Calculated properties

r²SCAN + Landauer transport predicts that the Cu-doped (11-22)[1-100] symmetric tilt grain boundary in hcp Ru (substitutional at Ru site, 1.06 solute atoms/nm²) (remark: this method missed its lab check on pure metals' clean boundaries; may not be converged) has a specific resistance added to the clean boundary's of 0.060 fΩ m², a specific resistance of 0.452 fΩ m², a mean electron reflection probability of 43.2 % and a Landauer conductance per area of 0.9555 ×10¹⁵ S/m².

PBEsol + Landauer transport predicts that Cl substituting for Al at the Σ3 (112)[1-10] symmetric tilt grain boundary in CsCl-type NiAl (boundary loaded with 2.49 solute atoms per nm²) (remark: the same calculation in r2SCAN missed its lab check on pure metals' clean boundaries; may not be converged) has a specific resistance added to the clean boundary's of 0.302 fΩ m², a specific resistance of 0.583 fΩ m², a mean electron reflection probability of 38.0 % and a Landauer conductance per area of 0.6516 ×10¹⁵ S/m².